At the hybrid DFT (HSE06) level, an O vacancy holding two H (charge +1; as H2; the missing O was bonded to 1 In, 1 Ga and 1 Zn; nearest metals Ga at 2.0 Å, Zn at 2.0 Å, In at 2.9 Å, Ga at 3.1 Å and Ga at 3.2 Å) in a-InGaZnO (In:Ga:Zn = 1:2:1) (remark: not checked against measurements; a learned potential made the glass) shows a relative energy E_rel (zero at the mean of the two neighboring charge states, positive for a never-stable form) of 1.45 eV.

According to r²SCAN with HSE06 band edges, interstitial Mo in CuAu-I GaAlAs₂ (ordered compound, μi set to the pure elements) (remark: a lower state may be missing; not checked against measurements) has a formation energy (EF = Eg/2) of 3.26 eV and a most stable charge state with the Fermi level at midgap of 0.00 e.

According to HISS, Mg on Si's site next to a vacancy of C in 4H-SiC in P63mc (on the hexagonal site of C and the quasi-cubic site of Si, net spin 1 μB at charge -1 and 0 μB at charge -2, in a metastable form at charge -1) (remark: such values missed their lab check) has a Franck–Condon relaxation energy in charge state -1 after a vertical transition from charge state -2 of 0.51 eV, a Huang–Rhys factor in charge state -1, starting from the geometry of charge state -2 of 10, an effective harmonic phonon energy of the q = -1 potential energy curve in the -1/-2 configuration coordinate diagram of 45 meV, a Franck–Condon relaxation energy in charge state -2 after a vertical transition from charge state -1 of 0.44 eV, a Huang–Rhys factor in charge state -2, starting from the geometry of charge state -1 of 8.6 and an effective harmonic phonon energy of the q = -2 potential energy curve in the -1/-2 configuration coordinate diagram of 45 meV.

According to HSE06-D3(BJ)//r²SCAN+rVV10, the reaction O-H* + Al(OiPr)3 → O-Al(OiPr)2* + iPrOH (first ligand exchange) on OH-terminated α-Al₂O₃(0001) with a bridging-OH coverage of 15.3 per nm² (1.37 nm² simulation cell) (remark: not checked against measurements) has a precursor-state adsorption energy before reaction (negative = bound) of -3.17 eV and an E_rxn at the most stable site found (separated products vs. separated reactants) of -2.25 eV.

According to HSE06 on r²SCAN geometries, an O atom (bonded to 3 Ga; 3.70 Å from the defect) at an O vacancy (charge +2; the missing O was bonded to 3 Ga; nearest metals Ga at 2.0 Å, Ga at 2.1 Å, Ga at 2.2 Å, Ga at 2.9 Å and Ga at 3.5 Å) in a-InGaZnO (In:Ga:Zn = 1:4:1) (remark: such values missed their lab check; a learned potential made the glass; includes a lasting rearrangement of the glass) has a ¹⁷O quadrupole coupling C_Q (eQV_zz/h) of 3.54 MHz.

According to rev-vdW-DF2, Ni(iPr-amd)2 adsorbed on Al/Ni-terminated NiAl(110) (iPr-amd: N,N'-diisopropylacetamidinate) (remark: this method missed its lab check on binding energies) has a harmonic Gibbs free energy of adsorption at 10 Pa and 200 °C of -0.36 eV, a harmonic Gibbs free energy of adsorption at 10 Pa and 300 °C of 0.00 eV and a harmonic Gibbs free energy of adsorption at 10 Pa and 400 °C of 0.35 eV.

According to B3LYP-D4/C-PCM, the second transition state in the aqueous cleavage of the Si-O bond of Si(CH2SiH3)(OH)2-OSiH3 (a cluster model of a low-k film or a silane's monolayer) by HF (3 further explicit waters, etchant at 1 mol/L, associative path; at this point: H transfer) has an internuclear distance of the scissile Si–O bond to the leaving group of 1.877 Å and an imaginary frequency magnitude of 557 cm⁻¹.

At the rev-vdW-DF2 level, the carbon-depositing step CH₂C* → CH₂* + C* on the (111) face of iridium (remark: this method missed its lab check; further bonds break past the saddle) shows an activation barrier relative to the adsorbed reactant of 1.86 eV.

At the LAK on r²SCAN geometries level, an O atom (bonded to 2 Ga and 1 Zn; 3.16 Å from the defect) at an O vacancy (charge 0; the missing O was bonded to 2 Ga and 1 Zn; nearest metals Zn at 1.4 Å, Ga at 1.6 Å, Ga at 2.6 Å, Ga at 3.2 Å and Zn at 3.5 Å) in InGaZnO₄ (amorphous, quench rate = 3 K/ps) (remark: such values missed their lab check; a learned potential made the glass) shows a ¹⁷O quadrupole coupling C_Q (eQV_zz/h) of 4.59 MHz.

According to DD-PBE0 on r²SCAN geometries, an extra La atom in H-free amorphous silicon oxycarbide with 9% C (charge +3, Fermi level at the gap centre, ⟨lowest-energy site⟩ averaged over the simulation cells) (remark: not checked against measurements; the glass is a bond-switching model) has a solution energy relative to a free La atom of -4.89 eV.

At the transition-state theory on optB88-vdW//r²SCAN+rVV10 level, (diisopropylamino)silane adsorbed on clean Mo(110) surface (1.12 nm² periodic slab model) (remark: not checked against measurements) shows a kB T² d ln k_des/dT for molecular desorption at 250 °C of 2.78 eV, a log10 of the rate coefficient for molecular desorption in s⁻¹ at 150 °C of -14.5, a log10 of the rate coefficient for molecular desorption in s⁻¹ at 250 °C of -8.2, a log10 of the rate coefficient for molecular desorption in s⁻¹ at 350 °C of -3.9 and a log10 of the rate coefficient for molecular desorption in s⁻¹ at 450 °C of -0.8.

According to r²SCAN+rVV10, the reaction Mo(CO)5* + H2 → Mo(CO)4(H2)* + CO on TiN(111), with a full layer of O in the places of the next N, and H on one O in three, carrying the product of Mo(CO)6 → Mo(CO)5* + CO (0.93 nm² cell) (remark: not checked against measurements; the ligand could probably leave far faster unaided; the precursor's own reaction is doubtful; the saddle may be that of another motion) has a transition-state energy relative to the adsorbed state of 1.19 eV and an apparent activation energy relative to the separated reactants of 1.08 eV.

At the HSE06-D3(BJ)//r²SCAN+rVV10 level, the reaction Ti* + H(Me2amd)(g) → Ti(Me2amd)* + H* (on O) (Me2amd = N,N'-dimethylacetamidinate) at a top Ti atom (originally bonded to 5 O) on pristine anatase TiO₂(101) (in-plane supercell area: 1.55 nm2) (remark: not checked against measurements; a state may be metastable) shows a reaction energy for uptake of the ligand of -1.15 eV.

At the DFT (r2SCAN) level, interstitial O in amorphous In-Zn oxide (In:Zn = 1:5) (at a site where it rests at charge 0 as a peroxide ion, with O bonded to In at 2.19 Å, Zn at 2.32 Å, and O bonded to Zn at 1.99 Å, Zn at 2.02 Å, In at 2.34 Å, Fermi level at the conduction band minimum, against ½O2) (remark: a learned potential made the glass; not checked against measurements, and a related check on crystals missed; one site in one model) shows an E_f (q = -2) of -1.10 eV.

At the r²SCAN+rVV10 level, tetragonal HfO₂ (P42/nmc) in which strontium takes 6.25% of the metal sites by successively filling neighboring metal planes normal to the polar phase's c axis and is compensated by vacancies at 3.12% of the oxygen positions (Hf₃₀Sr₂O₆₂ supercell, cell shape and volume relaxed to zero stress) (remark: not checked against measurements; the tetragonal cell is distorted, and is tetragonal only on average) shows a B_VRH of 211 GPa and a shear modulus (Voigt–Reuss–Hill average) of 77 GPa.

According to DFT (r2SCAN), interstitial molecular O₂ in amorphous indium gallium oxide (In:Ga = 1:2) (void-adjacent site, q = 0 geometry: triplet O₂, d(O–In) = 2.48 Å, no metal bond on the second O) (remark: a learned potential made the glass; not checked against measurements, and a related check on crystals missed; one site in one model) has an effective electron correlation energy (U) of 0.07 eV.

According to CCSD(T)//ωB97X-D3(BJ), gaseous FeH2(CO)2 (name: dicarbonyldihydridoiron) (remark: not checked against measurements; spin-contaminated) has a vertical electron affinity (VEA) of 1.37 eV.

According to DFT (r2SCAN), HfO₂ (polar orthorhombic Pca2₁) doped with Al on 6.25% of the cation sublattice and charge-balanced by vacancies on 1.56% of O sites ((111) film, -2% biaxial strain, Hf₃₀Al₂O₆₃ SQS cell, homogeneous polarization switching with polar and spacer layers interchanged) (remark: the same calculation in r2SCAN+rVV10 missed its lab check; the polar phase is strongly distorted; the saddle didn't fully converge; real films switch at far lower fields) has a homogeneous-switching coercive field from the path's steepest slope, forward of 5.4 MV/cm and an intrinsic Ec from the steepest slope of the path (backward) of 2.8 MV/cm.

At the hybrid DFT (HSE06) level, Sb on Ge's site in rutile GeO2 in P42/mnm (with the pure elements as reservoirs) (remark: not checked against measurements) shows a formation energy (EF = Eg/2) of 0.96 eV, a most stable charge state with the Fermi level at midgap of 1 e and a defect formation energy at the valence band maximum (q = +1) of -0.94 eV.

At the ωB97M-V/C-PCM//B3LYP-D4 level, Si–N bond cleavage by aqueous OH⁻ in the silicon nitride cluster model Si(NHSiH₃)₂(OH)-NHSiH₃ (3 extra explicit H2O, [etchant] = 1 M, associative alternative to the lowest pathway found) (remark: this method missed its lab check; ωB97M-V's Si-N barriers are far below those from measured etch rates) shows a Gibbs free energy barrier at 25 °C (largest rise from the reactants or any preceding minimum) of 59.2 kJ mol⁻¹.

At the DFT (r2SCAN) level, monoclinic P21/c Hf₀.₅Zr₀.₅O₂ (film constrained in plane to the (001) net of the polar phase, biaxially strained by -1%, own lowest-energy orientation, alloy modeled by one Hf₁₆Zr₁₆O₆₄ SQS) (remark: not checked against measurements) shows a minimum pseudocubic lattice parameter of 5.000 Å, an intermediate pseudocubic lattice constant of 5.214 Å and a longest pseudocubic lattice constant of 5.337 Å.

At the RPBE//r²SCAN+rVV10 level, the etch step *NbF + *F → NbF2(g) (the Nb is an adatom, and takes F from the terrace) on Nb(110) with 0.8 F/nm² on the terrace (in-plane supercell area: 1.23 nm2) (remark: not checked against measurements) shows a ΔE_rxn before desorption of the products of -0.50 eV.

According to LAK on r²SCAN geometries, Mo-doped β-Ga₂O₃ (C2/m, 4.17% of Ga sites substituted, 1.6×10²¹ cm⁻³) (neutral impurity under periodic boundary conditions, site surrounded by 6 O, cell held at the undoped r2SCAN lattice, without spin-orbit coupling) (remark: not checked against measurements) has a scattering potential of the dopant for conduction electrons (product of cell volume and r.m.s. matrix element, wave vector change 0.67 Å⁻¹, 1.21 eV from the band edge) of 48 eV Å³.

At the LAK ΔSCF on r²SCAN geometries level, an O atom (neighbours Zn at 1.92 Å (which has 4 O), Zn at 2.08 Å (4 O), In at 2.14 Å (5 O), In at 2.15 Å (5 O); 3.33 Å from the defect) at an O vacancy (charge +2; the missing O was bonded to 3 In and 1 Zn; nearest metals Zn at 2.1 Å, In at 2.2 Å, In at 2.8 Å, In at 2.9 Å and Ga at 3.1 Å) in a-InGaZnO (In:Ga:Zn = 2:1:1) (remark: not checked against measurements; a learned potential made the glass; includes a lasting rearrangement of the glass; without the cell's charged background, about 0.2 eV higher per unit of positive charge) shows an O 1s core-level binding energy shift relative to the O average in the defect-free film of 0.36 eV.